DFT-r2SCAN gives the (110) surface plane of TiPdNiSn (F-43m, #216) (8.8 Å thick) a surface energy per unit area of 1.40 J/m^2.
PET-OMat-S (machine-learned potential) predicts that the neutral La vacancy (VLa) (next to 1 La, 12 Ni and 3 Y) in La3YNi8 (Cm, #8) (pure-element reservoirs, 36-atom supercell) has a formation energy E_f of -0.02 eV.
DFT-r2SCAN predicts that a (110) film of CaSnO3 (about 12 Å thick (on the ordered crystal's own axes)) has an electron affinity (EA) of 3.64 eV.
r2SCAN+D3(BJ) gives a sheet of TiSn4S9Se (Cm) (1 layer) an electron affinity (EA) of 5.80 eV.
DFT-r2SCAN gives CaNi2Cu4 (I4/mmm) a unit-cell parameter a of 6.220 Å and a lattice parameter c of 4.803 Å.
DFT-HSE06 gives CsGaP (Immm, #71) a density of electronic states g(E) within roughly 0.4 eV on either side of the Fermi level of 0.102 states/eV per atom.
AM05 gives shandite-type Rh3In2S2 an E_f of -0.51 eV/atom.
DFT (LDA) predicts that the (10-10) surface plane of Rb2LiCrI6 (P-3m1, #164) (6.8 Å thick) has a surface energy per unit area of 0.16 J/m^2.
DFT-HSE06 gives the (0001) surface plane of Pt3Te8 (R-3, #148) (10.8 Å thick) a WF of 4.80 eV.
DFT-PBEsol gives rock-salt ScS (Fm-3m) an isotropic Poisson ratio (VRH) of 0.277, an aggregate compressional wave velocity VP of 7.091 km s⁻¹, a vt (polycrystal) of 3.937 km s⁻¹ and a θD^el of 506.7 K.
DFT-PBEsol predicts that the (100) surface plane of BaZn2Si2 (I4/mmm, #139) (6.7 Å thick) has a WF of 3.60 eV.
DFT-r2SCAN gives Cd substituting for Ga in CrPt6Ga (P4/mmm) (1 in 4) a substitutional energy of 0.78 eV.
WC predicts that B4PAsSb2 (R3m, #160) has a theoretical electronic band gap of 0.46 eV.
DFT-PBEsol predicts that MgAuP (P3m1) (remark: without LO-TO splitting) has a highest-frequency Γ mode without LO–TO splitting of 342 1/cm.
DFT-PBEsol predicts that the (110) surface plane of half-Heusler HfRhAs (8.5 Å thick) has a surface energy per unit area of 1.92 J/m^2.
MGGAC predicts that S-site I (I_S) (site 2 of 3) in a sheet of MoVS3Se (8.33% I doping) (remark: doubtful) has a WF of 6.23 eV.
DFT-PBEsol gives the neutral O vacancy (Vac_O) (next to 2 Hf and 1 V) in Hf2TiVO8 (Pmmm, #47) (36-atom simulation cell) a density of electronic states g(E) within roughly 0.4 eV on either side of the Fermi level of 0.366 states/eV per atom, a spin polarisation of the electronic states near the Fermi level of 71.96 %, a total magnetic moment per cell of 4.953 μB and a max. atomic spin moment ms of 1.357 μB.
DFT-HSE06 predicts that B-site C (CB) in a sheet of boron monoselenide (on 1 of 32 sublattice sites) has a theoretical largest energy gap near the Fermi level of 2.173 eV, a theoretical HOMO-LUMO energy gap ΔEHL of 0.634 eV, a total magnetic moment per cell of 1 μB and a max. atomic spin moment ms of 0.223 μB.
DFT-HSE06 gives Sc4PtAu2Zn (R-3m, #166) a density of electronic states g(E) within roughly 0.4 eV on either side of the Fermi level of 0.489 states/eV per atom.
DFT-PBEsol gives a neutral Ti-on-Hf antisite defect (TiHf) (site 1 of 3) in Hf5TiN6 (P-6m2, #187) (48-atom simulation cell) a density of electronic states g(E) within roughly 0.4 eV on either side of the Fermi level of 0.265 states/eV per atom.
DFT-r2SCAN predicts that Fe2CoPt3 (P4/mmm, #123) has a unit-cell parameter a of 2.706 Å and a lattice parameter c of 22.46 Å.
DFT-r2SCAN predicts that Hf-site Ta (TaHf) in HfPd4Al3 (R-3m, #166) (on 1 of 4 sublattice sites) has a density of electronic states g(E) within roughly 0.4 eV on either side of the Fermi level of 0.436 states/eV per atom.
HSE06+SOC gives In-site Cd (CdIn) in BaInCrF6 (P3m1, #156) (on 1 of 6 sublattice sites) (remark: doubtful) a theoretical largest energy gap near the Fermi level of 1.742 eV.
DFT-HSE06 predicts that a neutral Si vacancy (next to 2 Ge and 2 Si) in Ge3Si5 (P-4m2) (32-atom cell, Ge-rich) (remark: doubtful: it includes the strain energy of another functional's geometry) has a formation energy E_f of 3.57 eV.
DFT-PBEsol predicts that a neutral Mg self-interstitial (Mg_i) in Mg14InSn (P4/mmm, #123) (pure-element reservoirs, 32-atom supercell) has a formation energy E_f of 1.95 eV.
DFT-r2SCAN predicts that Pd-site Pt (PtPd) (site 2 of 3) in NbPd5 (C2/m, #12) (5% Pt doping) has a density of electronic states g(E) within roughly 0.4 eV on either side of the Fermi level of 0.739 states/eV per atom.
r2SCAN+D3(BJ) predicts that a 2D sheet of WMoSSe3 (P2_1/m, #11) (1L) has a mean distance to the closest neighbouring atom of 2.464 Å, a separation of the outermost nuclei along the surface normal of 3.376 Å, a unit-cell parameter a of 3.272 Å and a lattice parameter b of 5.662 Å.
DFT (LDA) predicts that Li-site Pd (PdLi) in LiSb3O8 (P2_1/c, #14) (on 1 of 4 sublattice sites) (remark: doubtful: the moment doesn't fit the electron count, so bands are partly filled on this k-mesh) has a total magnetic moment per cell of 1.766 μB and a max. atomic spin moment ms of 1.122 μB.
DFT-HSE06 gives the (0001) surface plane of Pt7Au2 (P-31m, #162) (13.7 Å thick) a WF of 5.86 eV.
DFT-HSE06 gives Cd2Ge (Fm-3m, #225) a density of electronic states g(E) within roughly 0.4 eV on either side of the Fermi level of 0.166 states/eV per atom.
DFT-r2SCAN predicts that Ga-site Fe (FeGa) (site 1 of 2) in InGa2AlAs4 (Pmm2, #25) (on 1 of 8 sublattice sites) has a substitutional energy of 1.59 eV.
MS0 predicts that P-site Pb (PbP) in a sheet of LiAlP2S6 (on 1 of 8 sublattice sites) has a total magnetic moment per cell of 1 μB and a max. atomic spin moment ms of 0.151 μB.